DFT results

HfTi3Mo2Pt2 (I4mm) by GGA-PBEsol -> volume 15.9 Å³/atom
PtIr2Cu (P4/mmm) by rev-vdW-DF2 -> volume 14.0 Å³/atom
KFrBrCl (No. 10) by HSE12 -> m_e* 0.38 m_e
PbSn3Cl8 (No. 8) by SevenNet-l3i5 (machine-learned potential) -> formation enthalpy -1.08 eV per atom
NbTaCd4N6 (No. 5) by HSE (remark: doubtful) -> directional harmonic mean hole mass ⟨1/m_h*⟩⁻¹ 1.277 m_e
Bi6Y3LuLa2 (No. 12) by r2SCAN+SOC -> formation enthalpy -1.13 eV per atom
AlGaInBAs3N (No. 1) by PET-MAD-S 1.6 (machine-learned potential) -> formation enthalpy -0.23 eV per atom
AlCaPO (No. 186) by SOGGA11 -> lowest ω_opt(Γ) (< 0 if imaginary) 87.61 1/cm
ScIn3AlN5 (R3m), +2% uniaxial strain along [1-100] by HSE -> a-axis lattice constant 3.466 Å, unit-cell parameter c 41.95 Å, volumetric mass density 5.633 g/cm^3, avg. NN distance r_NN 2.062 Å, d_min(Al–first shell) 1.875 Å, first-shell Al bond distance (max.) 2.089 Å
V2Pd (P4/nmm) by GGA-PBEsol -> intrinsic resistivity at 300 K 22.6 micro-ohm cm
HgBaO2 (No. 194) by r²SCAN -> static ε_r 7.9
PdHf2Si2 (No. 71) by SevenNet-0 (machine-learned potential) -> formation enthalpy -0.88 eV per atom
AlCoMnTa (No. 216) by WC (remark: doubtful: the gap is so narrow that the bands may be crossed or inverted) -> calculated bandgap energy 0.13 eV
Zn7HgS6Te2 (No. 156) by EV93 -> directional harmonic mean hole mass ⟨1/m_h*⟩⁻¹ 0.336 m_e
Co4Rh5Ir (No. 65) by GGA-PBEsol (remark: not the ground state) -> average distance from Ir to its 12 nearest neighbors 2.580 Å
Na2LaScSeS3 (Pm) by MACE-MPA-0 (machine-learned potential) -> lowest ω_opt(Γ) (< 0 if imaginary) 75.14 1/cm
TlNa3I4 (No. 65) by GGA-PBEsol -> volume 35.2 Å³/atom
AlGa4P5 (No. 82) by GGA-PBEsol -> static ε_r 12.2
InBiS4 (P2/c) by r²SCAN (remark: without LO-TO splitting) -> highest-frequency Γ mode without LO–TO splitting 459 1/cm
AlZnNiLa (No. 160) by OFR2 -> volume 19.6 Å³/atom
Li4NBr (No. 166) by GGA-PBEsol -> m_e* 0.39 m_e
Tl6WO12 (R-3) by r²SCAN (remark: without LO-TO splitting) -> highest-frequency Γ mode without LO–TO splitting 797 1/cm
Nb5TaN10 (No. 8) by GGA-PBEsol -> bulk elastic modulus 237 GPa
PdLaSb (No. 216) by MVS -> m_e* 0.54 m_e